DFT results

crystal	space group	case	method	result
(010)-oriented NiSn2 surface	Pnma	6.0 Å thick	HSE	work function φ 4.3 eV
(110)-oriented Ti2TaMo3 surface	P4mm	6.7 Å thick	r²SCAN	work function φ 4.6 eV
LiHg2AlSe4	I-4	neutral Al interstitial, 40-atom cell, from the pure elements	GGA-PBEsol	formation energy 1.4 eV
(100)-oriented AlAsO4 surface	Cmmm	15.0 Å thick	DFT-LDA	work function φ 8.0 eV